Computed values

monoclinic ZrO2 (P21/c, monoclinic), Cl_O-F_i, charge -1, spin 1/2, on the O site with 3 Zr at a mean 2.09 Å, about C1 symmetry, nucleus: Cl with 4 Zr at 2.48 to 2.85 Å, 5 O at 2.54 to 2.82 Å and 1 F at 2.55 Å, part of the defect, 2.48 Å from the atom with the most spin by hybrid DFT (HSE06) (remark: the isotropic part lacks core polarization; in a test radical the isotropic part was over 25% off the all-electron value) => ³⁵Cl A-tensor eigenvalue with the smallest absolute value -3.52 MHz, ³⁵Cl principal hyperfine coupling constant of intermediate magnitude -3.78 MHz, largest-magnitude principal component of A(³⁵Cl) -5.26 MHz